Computed values

GGA-PBEsol gives GaNb2AsS4 in P-3m1 (remark: doubtful) a density of states within about 0.2 eV of the Fermi level of 0.382 states/eV per atom.
MS2 gives MnNiP in #189 a density of states within about 0.2 eV of the Fermi level of 0.558 states/eV per atom, a spin polarisation near the Fermi level of -19.78 % and a largest spin moment on one atom of 2.639 μB.
GGA-PBE gives zinc-blende NbN a density of states within about 0.2 eV of the Fermi level of 0.695 states/eV per atom, a mean Fermi velocity of 3.702 10⁵ m/s and an energy relative to the rocksalt structure of 250.4 meV/atom.
GGA-PBEsol predicts that Ba2Fe2OS2F2 in I4/mmm (-2.4% uniaxial strain along [001]) (remark: doubtful: the average over energy may be far from the value at the Fermi level itself, and can even change the other way) has a density of states within about 0.2 eV of the Fermi level of 0.453 states/eV per atom and a spin polarisation near the Fermi level of -40.26 %.
rev-vdW-DF2 gives AuInPtSn in #216 a density of states within about 0.2 eV of the Fermi level of 0.512 states/eV per atom and a mean Fermi velocity of 8.524 10⁵ m/s.
r2SCAN meta-GGA gives CoPt2NiSi2 in R-3m a density of states within about 0.2 eV of the Fermi level of 0.317 states/eV per atom, a spin polarisation near the Fermi level of -11.02 % and a largest spin moment on one atom of 1.929 μB.
GGA-PBEsol gives Ni3Pd in C2/m a density of states within about 0.2 eV of the Fermi level of 1.602 states/eV per atom, a spin polarisation near the Fermi level of -79.19 % and a largest spin moment on one atom of 0.715 μB.
RPBE gives a 2D sheet of NbNBr a density of states within about 0.2 eV of the Fermi level of 1.449 states/eV per atom.